ordered Ba₀.₄Sr₀.₄Ca₀.₂ [Immm] by r2SCAN -> average Bader volume of Ba 54.9 Å^3, average Bader volume of Sr 56.4 Å^3, average Bader volume of Ca 61.5 Å^3
La8Si5ON14 [P-1] by r2SCAN -> average Bader volume of La 19.2 Å^3, average Bader volume of Si 3.2 Å^3, average Bader volume of O 14.7 Å^3, average Bader volume of N 16.0 Å^3
NbFeCoIn [F4̄3m] by r2SCAN -> reflectivity for light of wavelength 450 nm 54 %, reflectivity for light of wavelength 550 nm 50 %, reflectivity for light of wavelength 633 nm 52 %, reflectivity for light of wavelength 650 nm 52 %
YbGaAl [P6₃/mmc] by r2SCAN -> volume per atom 20.4 A^3/atom
RbKSiSeS₂ [C2/m] by r2SCAN+rVV10 -> CBM effective mass 0.89 m_e
Sr₃Ag₁₁ [Immm] by r2SCAN -> Ag–Ag nearest-neighbor distance 2.77 angstrom, shortest Sr–Ag bond length 3.24 angstrom
ZrGeTe [P4/nmm] by r2SCAN -> unscreened plasma energy of the conduction electrons 3.44 eV, lowest unscreened intraband plasma energy over electric-field directions 1.19 eV, energy of the lowest-lying plasmon 17.58 eV, αs (opaque sample) 57 %, visible light transmittance of a 10 nm film 33 %, hyperbolic bandwidth 0.34 eV
BaAsF [Cmcm] by HSE06 -> calculated band gap Eg 0.00 eV
Rb₂ThI₅Cl [I4mm] by r2SCAN+rVV10 shifted to the HSE06 gap -> photon energy hν at the 1 per micron onset of direct absorption 3.94 eV, calculated optical absorption onset relative to Eg 0.23 eV, photon energy hν at the 10 per micron onset of direct absorption 4.16 eV, direct absorption coefficient at 589 nm 0.00 per μm, photovoltaic efficiency limit of a 0.5 μm film from direct optical transitions 0.1 %
Tl5In2GaSe8 [P-42m] by r2SCAN+rVV10 -> bandgap calculated with spin–orbit coupling (SOC) 0.61 eV
AuTeI [P21/c] by r2SCAN+rVV10 shifted to the HSE06 gap -> n (λ = 589 nm, E at 32° to c) 4.18, b-axis refractive index at 589 nm 4.47, refractive index n at 16° from [100] (λ = 589 nm) 4.98
Li₃Sc₂PuTe₆ [C2/m] by r2SCAN+rVV10 -> me* (DOS) 9.7 m_e, effective density of states at the conduction band edge at 300 K 7.6e+20 cm⁻³, ΔE to next CB (same spin) 0.01 eV, hole effective mass mh* 0.53 m_e, mh* (DOS) 0.72 m_e, effective DOS Nv (T = 300 K) 1.5e+19 cm⁻³